crystal	space group	method	remark	alloy formation enthalpy from the I4̄2d parent compounds AgInTe₂ and AgGaTe₂ [meV atom⁻¹]
ordered AgIn₀.₅Ga₀.₅Te₂	I4̄	PW91	doubtful: it includes the strain energy of another functional's geometry	1.403